Computed values

With HSE06 ΔSCF on r²SCAN geometries, we obtain for an In atom (with a share of the trapped electrons; neighbours O at 2.12, 2.23, 2.38 and 2.51 Å; nearest metal Zn at 2.80 Å; 2.46 Å from the defect) at interstitial H (charge -1; as a hydroxyl; nearest metals Ga at 2.4 Å, In at 2.5 Å, Zn at 2.6 Å, In at 2.7 Å and Zn at 2.7 Å) in amorphous InGaZnO4 (cooled at 270 K/ps) (remark: not checked against measurements; a learned potential made the glass; it may ionize in a larger cell; metals trap two of the electrons, and in HSE06 such forms are almost never as stable as charge +1; includes a lasting rearrangement of the glass; without the cell's charged background, about 0.2 eV higher per unit of positive charge) a core-level In 3d binding-energy shift (relative to its element's mean in the defect-free film) of -0.75 eV.
Calculations on an In atom (neighbours O at 2.08, 2.11, 2.14, 2.14 and 2.24 Å; nearest metal In at 3.19 Å) in amorphous phase of In-Ga-Zn-O with 4:2:3 cation stoichiometry (sample 3, generated by quenching, no defect introduced) with LAK ΔSCF on r²SCAN geometries (remark: not checked against measurements; a learned potential made the glass) yield a core-level In 3d binding-energy shift (relative to its element's mean in the defect-free film) of 0.00 eV.